r²SCAN gives B substituting for Si (site 1 of 6) in PtSi3P2 [P1] (5.56% B) a calculated width of the largest electronic gap close to EF of 0.656 eV and a calculated electronic gap between occupied and empty levels of 0.000 eV.